monoclinic SrLaN<sub>2</sub> (C2/m) | DFT (r2SCAN) | La 5d orbital occupancy per atom 1.8 | La 5d-band center vs. E<sub>F</sub> (occupied states) -2.40 eV | La 4f orbital occupancy per atom 0.2 | La 4f-band center vs. E<sub>F</sub> (occupied states) -2.07 eV | N 2p orbital occupancy per atom 4.0 | N 2p-band center vs. E<sub>F</sub> (occupied states) -3.26 eV